The (110) surface of Ti2Nb2CN3 in P4/mmm (10.8 Å film) was studied in r2SCAN+D3(BJ), where its electron work function equals 3.03 eV.

Within DFT-HSE06, a (11-20)-oriented surface of Hf₃ZrC₂Sn₂ in P3m1 (6.6 Å thin film) is found to have an electron work function of 3.43 eV.

Within DFT-PBEsol, the (010) surface of Ca3Mg2In2 in Immm (10.0 Å film) is found to have an electron work function of 3.53 eV.

A (010)-oriented surface of Ta₃W₂Mo₃ in Immm (6.7 Å thin film) was studied in DFT-r2SCAN, where its electron work function equals 4.75 eV.

A (110)-oriented film of hafnium oxide (HfO₂) (ca. 11 Å thick, outermost oxygen exchanged for selenium) was studied in DFT-PBEsol, where its electron work function equals 3.88 eV.

A (100)-oriented surface of Fe₅Rh in C2/m (17.2 Å thin film) was studied in r2SCAN+rVV10, where its electron work function equals 3.80 eV.

A (010)-oriented surface of Ca₂Pt₂Cd in Immm (8.7 Å thin film) was studied in DFT-r2SCAN (remark: doubtful), where its electron work function equals 3.36 eV.

Within DFT-PBEsol, a (110)-oriented surface of RuIr₅ in P4/mmm (5.7 Å thin film) is found to have an electron work function of 5.38 eV.

A (100)-oriented surface of Zn₂Cr₃O₈ in C2/m (4.7 Å thin film) was studied in rMS-RPBEl, where its electron work function equals 5.01 eV.

Within DFT-HSE06, the (100) surface of MgTi2Pt2 in P4/mbm (7.5 Å film) is found to have an electron work function of 4.18 eV.

Within SCAN+rVV10, Sb substituting for Te (next to 3 Bi) in a sheet of ScGeBiTe4 (1 in 16) (remark: doubtful) is found to have an electron work function of 6.07 eV.

Within DFT-PBEsol, a (10-10)-oriented surface of ZrTa₂ in P6₃/mmc (14.4 Å thin film) is found to have an electron work function of 3.92 eV.